Computed values

## (110) face of GaAs with no preadsorbed species, etch step CH3Cl(g) → CH3 (on 1 As) + Cl (on 1 Ga) (CH3Cl breaking its C-Cl bond), 1.35 nm² surface cell
transition-state theory on HSE06-D3(BJ)//r2SCAN+rVV10 results
remark: not checked against measurements
log10(r/s⁻¹) for barrier crossing per vacant site from the gas at 1 Torr and 25 °C: -1.3
log10(r/s⁻¹) for barrier crossing per vacant site from the gas at 1 Torr and 250 °C: 0.1
log10(r/s⁻¹) for barrier crossing per vacant site from the gas at 1 Torr and 600 °C: 1.1
log base 10 of the per-second reaction rate constant of the adsorbed species at 25 °C: -0.5
log base 10 of the per-second reaction rate constant of the adsorbed species at 250 °C: 4.6
log base 10 of the per-second reaction rate constant of the adsorbed species at 600 °C: 7.3

## α-cristobalite SiO2(101) with 4.9 F per nm², etch step (*O)2SiF2 + F(g) → (*O)SiF3 + *O• (F• breaking the Si-O back bond, from the Si side; once the site has reacted with 1 HF), 1.63 nm² cell
transition-state theory on ωB97M-V//r2SCAN+rVV10 with a CCSD(T) cluster correction results
remark: this method missed its lab check on barriers; a barrierless path may exist; a structure isn't fully relaxed; semilocal DFT tends to lower or remove radicals' barriers
log10(rate/s⁻¹) per free site, from the gas at 1 Torr and 25 °C: -1.6
log10(rate/s⁻¹) per free site, from the gas at 1 Torr and 250 °C: 0.9
log10(rate/s⁻¹) per free site, from the gas at 1 Torr and 600 °C: 2.2

## a-HfF4, ligand transfer F* + SiHCl(CH3)2 → H* + SiFCl(CH3)2, which hands H to a top Hf atom (originally bonded to 6 F), 1.39 nm² surface cell
transition-state theory on rev-vdW-DF2//r2SCAN+rVV10 results
remark: r2SCAN+rVV10 missed its lab check on barriers; one site of one small amorphous model; the products lie above the transition state
log10(rate/s⁻¹) per free site, from the gas at 1 Torr and 150 °C: -7.8
log10(rate/s⁻¹) per free site, from the gas at 1 Torr and 250 °C: -6.5
log10(rate/s⁻¹) per free site, from the gas at 1 Torr and 350 °C: -5.5
log10 of the kinetic constant in s⁻¹ for the adsorbed molecule passing over the barrier at 150 °C: -2.6
log10 of the kinetic constant in s⁻¹ for the adsorbed molecule passing over the barrier at 250 °C: 0.1
log10 of the kinetic constant in s⁻¹ for the adsorbed molecule passing over the barrier at 350 °C: 2.0

## otherwise bare GaN(10-10), reaction NH3(g) + C2H5* → NH2* + C2H6(g) (exchange with a surface group; the molecule's H atom bonds to the surface group's C atom, and the rest of the molecule stays on the surface) at a surface Ga atom, neighbouring N atom carrying H, lateral cell area 1.32 nm²
transition-state theory on r2SCAN+rVV10 results
remark: not checked against measurements
log10(rate/s⁻¹) per free site from the gas at 1 Torr, 700 °C: 2.5
log10(rate/s⁻¹) per free site from the gas at 1 Torr, 900 °C: 2.5
log10(rate/s⁻¹) per free site from the gas at 1 Torr, 1100 °C: 2.6
log10[k(700 °C)/s⁻¹], starting from the adsorbed state: 5.5
log10[k(900 °C)/s⁻¹], starting from the adsorbed state: 6.8
log10[k(1100 °C)/s⁻¹], starting from the adsorbed state: 7.8

## (2×2) reconstruction of clean InP(111)A, reaction CCl4(g) → CCl3* + Cl* (dissociative adsorption; CCl3 goes to the P atom and Cl to the In atom) at two bonded surface atoms (bare In and bare P), 1.80 nm² surface cell
transition-state theory on r2SCAN+rVV10 results
remark: this method missed its lab check on barriers
log10(rate/s⁻¹) per free site from the gas at 1 Torr, 400 °C: 2.2
log10(rate/s⁻¹) per free site from the gas at 1 Torr, 550 °C: 2.4
log10(rate/s⁻¹) per free site from the gas at 1 Torr, 700 °C: 2.5
log10[k(400 °C)/s⁻¹], starting from the adsorbed state: 9.5
log10[k(550 °C)/s⁻¹], starting from the adsorbed state: 10.2
log10[k(700 °C)/s⁻¹], starting from the adsorbed state: 10.6

## Si(100)-(2×1):Cl with one Cl per dimer atom, etch step (*Si)2(*SiCl)SiCl + CF3(g) → (*Si)2SiCl(CF3) + *SiCl• (CF3• breaking the Si-Si dimer bond), 1.18 nm² surface cell
transition-state theory on HSE06-D3(BJ)//r2SCAN+rVV10 with a ωB97M-V cluster correction results
remark: r2SCAN+rVV10 missed its lab check on barriers; a lower path may exist; semilocal DFT tends to lower or remove radicals' barriers
log10(r/s⁻¹) for barrier crossing per vacant site from the gas at 1 Torr and 25 °C: -12.7
log10(r/s⁻¹) for barrier crossing per vacant site from the gas at 1 Torr and 250 °C: -6.6
log10(r/s⁻¹) for barrier crossing per vacant site from the gas at 1 Torr and 600 °C: -3.2
log base 10 of the per-second reaction rate constant of the adsorbed species at 25 °C: -4.5
log base 10 of the per-second reaction rate constant of the adsorbed species at 250 °C: 2.1

## clean Ge(001)-2×1, reaction GeH3SiH3(g) → GeH3* + SiH3* (dissociative adsorption; the two halves go to facing atoms of two dimer rows) at whichever two nearby dimer atoms give the lowest path (bare Ge and bare Ge), 2.56 nm² cell
transition-state theory on HSE06-D3(BJ)//r2SCAN+rVV10 results
remark: r2SCAN+rVV10 missed its lab check on barriers
log10(rate/s⁻¹) per free site from the gas at 1 Torr, 300 °C: 2.6
log10(rate/s⁻¹) per free site from the gas at 1 Torr, 400 °C: 2.5
log10(rate/s⁻¹) per free site from the gas at 1 Torr, 500 °C: 2.3
log10[k(300 °C)/s⁻¹], starting from the adsorbed state: 7.4
log10[k(400 °C)/s⁻¹], starting from the adsorbed state: 8.1
log10[k(500 °C)/s⁻¹], starting from the adsorbed state: 8.7

## β-Si3N4(0001) with 6.0 NH2 and 6.0 NH per nm², reaction N-SiH2(NH2)* + NH3 → N-SiH(NH2)2* + H2 (co-reactant's ligand exchange; following N-H* + SiH2(NEt2)2 → N-SiH2(NEt2)* + HNEt2 and then N-SiH2(NEt2)* + NH3 → N-SiH2(NH2)* + HNEt2; the grafted Si is bonded to one NH of the surface), 1.50 nm² cell
transition-state theory on RPBE//r2SCAN+rVV10 results
remark: r2SCAN+rVV10 missed its lab check on barriers
log10(r/s⁻¹) per free site from the gas at 1 Torr and 100 °C: -19.1
log10(r/s⁻¹) per free site from the gas at 1 Torr and 200 °C: -14.8
log10(r/s⁻¹) per free site from the gas at 1 Torr and 300 °C: -11.9
log10(r/s⁻¹) per free site from the gas at 1 Torr and 400 °C: -9.9